Computed values

GGA-PBE gives the (100) surface plane of GeSc<sub>2</sub>S<sub>4</sub> [I-4m2] (7.8 Å thick film) (remark: doubtful: it includes the strain energy of another functional's geometry) a γ<sub>surf</sub> of 0.30 J m⁻².
MACE-MPA-0+D3(BJ) (machine-learned potential) gives the (001) surface plane of Cd<sub>2</sub>P<sub>3</sub>I [C2/c] (14.7 Å thick film) a γ<sub>surf</sub> of 0.74 J m⁻².